First-principles data

r²SCAN run on ScNiB3 (space group P-6m2) finished: volume per atom = 9.3 Å³ per atom
r²SCAN run on LiCdInO₃ (space group Imm2) finished: density = 6.63 g/cm3, energy relative to competing phases = 28 meV per atom, cohesive energy (E_coh) = 3.94 eV/atom